With r2SCAN+rVV10, we obtain for the band of the bend of CH bonded to two C and Hf (mixed with the C-C stretch of CH bonded to two C and Hf; umbrella of CH3 bonded to N; the highest in wavenumber of 6 such; 3 modes per cell) at the reacting site before the step O-Hf(C5H5)(NMe2)(OH)* + H2O → O-Hf(C5H5)(OH)2* + HNMe2 (earlier: HfCp(NMe2)3 binds at O-H and loses NMe2 as HNMe2, then H2O replaces the grafted group's NMe2 with OH, releasing HNMe2) on α-cristobalite SiO2(101) with 4.9 single silanols per nm² (1.6 nm² cell) a band composition (share of the assigned motion) of 45 %.